Calculated properties

At the GGA-PBE level, orthorhombic Mg2CdZnO4 (#38) (remark: doubtful) shows a directional harmonic mean hole mass ⟨1/mh*⟩⁻¹ of 2.487 mₑ. According to GGA-PBE, In4Ga2NSb5 (P3m1) has an electronic density of states near the Fermi level (within about 0.4 eV) of 0.142 states/eV per atom. According to GGA-PBEsol, the (001) surface of Mo2Re (Fmmm) (6.6 Å film) has a work function Φ of 4.82 eV. At the r²SCAN+rVV10 level, tetragonal ScGaAl2P4 (#123) shows an electronic density of states near the Fermi level (within about 0.2 eV) of 0.248 states/eV per atom. According to GGA-PBE, the (11-20) surface of SrZn2N2 (P-3m1) (5.4 Å film) has a γ_surf of 1.05 J/m^2. At the GGA-PBEsol level, the (010) surface of AuGa (Pnma) (7.5 Å film) (remark: doubtful: it includes the strain energy of another functional's geometry) shows a γ_surf of 1.04 J/m^2. At the r2SCAN meta-GGA level, the tetragonal Ba2S3 (1 1 0) surface (#109) (d_slab = 6.2 Å) shows an electron affinity (EA) of 2.10 eV. According to GGA-PBEsol, the orthorhombic TiGaSb (1 0 0) surface (#43) (d_slab = 7.9 Å) has a work function Φ of 4.19 eV.